Calculated properties

formula; symmetry; theory; surface energy [J/m2]
(112) C8O4Se2 surface; Pnnm; r2SCAN+rVV10; 0.18
(102) CdIn2SnN4 surface; I-42m; DFT-r2SCAN; 1.54